With DFT (r2SCAN), we obtain for Sn-119 Moessbauer spectrometry of cubic SnP2 in Pa-3, #205 a Sn Mössbauer shift δ (w.r.t. CaSnO3 or SnO2) of 1.67 mm/s and an electric quadrupole splitting at the tin nucleus of 0.00 mm/s.
With DFT (r2SCAN), we obtain for the 119Sn Mössbauer spectrum of Mg2Pd5SnSi2 in P4/mbm a Sn Mössbauer shift δ (w.r.t. CaSnO3 or SnO2) of 1.60 mm/s, an electric quadrupole splitting at the tin nucleus of -0.20 mm/s, a principal EFG component V_zz at the Sn site of 2.46 ×10²¹ V/m² and a (V_xx − V_yy)/V_zz at the Sn site of 0.00.
With DFT (r2SCAN), we obtain for Sn-119 Moessbauer spectrometry of orthorhombic Sn2IF3 in C2221, #20 a Sn Mössbauer shift δ (w.r.t. CaSnO3 or SnO2) of 3.72 mm/s, an electric quadrupole splitting at the tin nucleus of 1.34 mm/s, a principal EFG component V_zz at the Sn site of -16.1 ×10²¹ V/m² and a (V_xx − V_yy)/V_zz at the Sn site of 0.17.
Calculations on Sn-119 Moessbauer spectrometry of rhombohedral SnMg2N in R-3m, #166 with DFT (r2SCAN) yield a Sn Mössbauer shift δ (w.r.t. CaSnO3 or SnO2) of 2.51 mm/s, an electric quadrupole splitting at the tin nucleus of 2.01 mm/s, a principal EFG component V_zz at the Sn site of -24.3 ×10²¹ V/m² and a (V_xx − V_yy)/V_zz at the Sn site of 0.00.
Calculations on Sn-119 Moessbauer spectrometry of tetragonal SnAuBa2 in P4/mmm, #123 with DFT (r2SCAN) yield a Sn Mössbauer shift δ (w.r.t. CaSnO3 or SnO2) of 2.28 mm/s, an electric quadrupole splitting at the tin nucleus of 1.87 mm/s, a principal EFG component V_zz at the Sn site of -22.6 ×10²¹ V/m² and a (V_xx − V_yy)/V_zz at the Sn site of 0.00.
With r2SCAN+rVV10, we obtain for Sn-119 Moessbauer spectrometry of monoclinic SnLa6Sb2Te3 in C2/m, #12 a Sn Mössbauer shift δ (w.r.t. CaSnO3 or SnO2) of 1.97 mm/s, an electric quadrupole splitting at the tin nucleus of -0.12 mm/s, a principal EFG component V_zz at the Sn site of 1.31 ×10²¹ V/m² and a (V_xx − V_yy)/V_zz at the Sn site of 0.69.
With DFT (r2SCAN), we obtain for the 119Sn Mössbauer spectrum of La2Cu2SnGe in P-6m2 a Sn Mössbauer shift δ (w.r.t. CaSnO3 or SnO2) of 1.70 mm/s, an electric quadrupole splitting at the tin nucleus of 0.11 mm/s, a principal EFG component V_zz at the Sn site of -1.38 ×10²¹ V/m² and a (V_xx − V_yy)/V_zz at the Sn site of 0.00.
Calculations on Sn-119 Moessbauer spectrometry of monoclinic Sn2In5Ca4 in P2/m, #10 with DFT (r2SCAN) yield a Sn Mössbauer shift δ (w.r.t. CaSnO3 or SnO2) of 2.19 mm/s.
With DFT (r2SCAN), we obtain for Sn-119 Moessbauer spectrometry of tetragonal SnAu7Ba2 in P-4m2, #115 a Sn Mössbauer shift δ (w.r.t. CaSnO3 or SnO2) of 2.21 mm/s, an electric quadrupole splitting at the tin nucleus of 1.17 mm/s, a principal EFG component V_zz at the Sn site of -14.1 ×10²¹ V/m² and a (V_xx − V_yy)/V_zz at the Sn site of 0.00.
Calculations on Sn-119 Moessbauer spectrometry of cubic SnFe4Sb12 in Im-3, #204 with DFT (r2SCAN) yield a Sn Mössbauer shift δ (w.r.t. CaSnO3 or SnO2) of 3.37 mm/s and an electric quadrupole splitting at the tin nucleus of 0.00 mm/s.
With DFT (r2SCAN), we obtain for the 119Sn Mössbauer spectrum of SrMgSn2 in P4/mmm a Sn Mössbauer shift δ (w.r.t. CaSnO3 or SnO2) of 2.37 mm/s, an electric quadrupole splitting at the tin nucleus of 1.61 mm/s, a principal EFG component V_zz at the Sn site of -17.8 ×10²¹ V/m² and a (V_xx − V_yy)/V_zz at the Sn site of 0.78.
With DFT (r2SCAN), we obtain for Sn-119 Moessbauer spectrometry of HP-SnPdLa a Sn Mössbauer shift δ (w.r.t. CaSnO3 or SnO2) of 1.85 mm/s, an electric quadrupole splitting at the tin nucleus of -0.85 mm/s, a principal EFG component V_zz at the Sn site of 10.3 ×10²¹ V/m² and a (V_xx − V_yy)/V_zz at the Sn site of 0.12.
With DFT (r2SCAN), we obtain for Sn-119 Moessbauer spectrometry of monoclinic SnSmF7 in P21/c, #14 a Sn Mössbauer shift δ (w.r.t. CaSnO3 or SnO2) of -0.38 mm/s, an electric quadrupole splitting at the tin nucleus of 0.11 mm/s, a principal EFG component V_zz at the Sn site of -1.28 ×10²¹ V/m² and a (V_xx − V_yy)/V_zz at the Sn site of 0.32.
With r2SCAN+rVV10, we obtain for Sn-119 Moessbauer spectrometry of orthorhombic SnSiP in Cmcm, #63 a Sn Mössbauer shift δ (w.r.t. CaSnO3 or SnO2) of 2.87 mm/s, an electric quadrupole splitting at the tin nucleus of -0.77 mm/s, a principal EFG component V_zz at the Sn site of 8.11 ×10²¹ V/m² and a (V_xx − V_yy)/V_zz at the Sn site of 0.95.
With DFT (r2SCAN), we obtain for Sn-119 Moessbauer spectrometry of trigonal BaSnAs2O8 in P-3, #147 a Sn Mössbauer shift δ (w.r.t. CaSnO3 or SnO2) of -0.07 mm/s, an electric quadrupole splitting at the tin nucleus of 0.31 mm/s, a principal EFG component V_zz at the Sn site of -3.77 ×10²¹ V/m² and a (V_xx − V_yy)/V_zz at the Sn site of 0.00.
Calculations on the 119Sn Mössbauer spectrum of La6Sn2Te3Se in C2/m with r2SCAN+rVV10 yield a Sn Mössbauer shift δ (w.r.t. CaSnO3 or SnO2) of 1.98 mm/s, an electric quadrupole splitting at the tin nucleus of -0.10 mm/s, a principal EFG component V_zz at the Sn site of 1.10 ×10²¹ V/m² and a (V_xx − V_yy)/V_zz at the Sn site of 0.83.
Calculations on the 119Sn Mössbauer spectrum of TmPt2Sn in P63/mmc with DFT (r2SCAN) yield a Sn Mössbauer shift δ (w.r.t. CaSnO3 or SnO2) of 1.48 mm/s, an electric quadrupole splitting at the tin nucleus of -1.49 mm/s, a principal EFG component V_zz at the Sn site of 17.9 ×10²¹ V/m² and a (V_xx − V_yy)/V_zz at the Sn site of 0.00.
With DFT (r2SCAN), we obtain for the 119Sn Mössbauer spectrum of CrCu4Sn in F-43m a Sn Mössbauer shift δ (w.r.t. CaSnO3 or SnO2) of 1.46 mm/s and an electric quadrupole splitting at the tin nucleus of 0.00 mm/s.
Calculations on Sn-119 Moessbauer spectrometry of rhombohedral SnGa2CaO6 in R3, #146 with DFT (r2SCAN) yield a Sn Mössbauer shift δ (w.r.t. CaSnO3 or SnO2) of 0.24 mm/s, an electric quadrupole splitting at the tin nucleus of -0.32 mm/s, a principal EFG component V_zz at the Sn site of 3.84 ×10²¹ V/m² and a (V_xx − V_yy)/V_zz at the Sn site of 0.00.
Calculations on Sn-119 Moessbauer spectrometry of tetragonal SnBaLi2Te4 in I-42m, #121 with r2SCAN+rVV10 yield a Sn Mössbauer shift δ (w.r.t. CaSnO3 or SnO2) of 1.79 mm/s, an electric quadrupole splitting at the tin nucleus of -0.05 mm/s, a principal EFG component V_zz at the Sn site of 0.62 ×10²¹ V/m² and a (V_xx − V_yy)/V_zz at the Sn site of 0.00.
Calculations on Sn-119 Moessbauer spectrometry of orthorhombic BiSnSr4O in Cmcm, #63 with r2SCAN+rVV10 yield a Sn Mössbauer shift δ (w.r.t. CaSnO3 or SnO2) of 1.98 mm/s, an electric quadrupole splitting at the tin nucleus of -0.97 mm/s, a principal EFG component V_zz at the Sn site of 11.5 ×10²¹ V/m² and a (V_xx − V_yy)/V_zz at the Sn site of 0.34.
Calculations on Sn-119 Moessbauer spectrometry of orthorhombic SnCaSb in Cmcm, #63 with r2SCAN+rVV10 yield a Sn Mössbauer shift δ (w.r.t. CaSnO3 or SnO2) of 2.44 mm/s, an electric quadrupole splitting at the tin nucleus of 0.61 mm/s, a principal EFG component V_zz at the Sn site of -6.86 ×10²¹ V/m² and a (V_xx − V_yy)/V_zz at the Sn site of 0.68.
Calculations on the 119Sn Mössbauer spectrum of Cu2MgSn3S8 in R-3m with DFT (r2SCAN) yield a Sn Mössbauer shift δ (w.r.t. CaSnO3 or SnO2) of 1.28 mm/s, an electric quadrupole splitting at the tin nucleus of -0.43 mm/s, a principal EFG component V_zz at the Sn site of 5.20 ×10²¹ V/m² and a (V_xx − V_yy)/V_zz at the Sn site of 0.06.
With r2SCAN+rVV10, we obtain for the 119Sn Mössbauer spectrum of Ba2CaSnSe4 in P2/m a Sn Mössbauer shift δ (w.r.t. CaSnO3 or SnO2) of 3.99 mm/s, an electric quadrupole splitting at the tin nucleus of -0.03 mm/s, a principal EFG component V_zz at the Sn site of 0.35 ×10²¹ V/m² and a (V_xx − V_yy)/V_zz at the Sn site of 0.17.